Mg<sub>2</sub>AgO<sub>6</sub>I (space group R3), R3 order with 62% unlike pairs by SevenNet-0 (machine-learned potential) => energy relative to the R3 order with 100% unlike pairs 88.37 meV/atom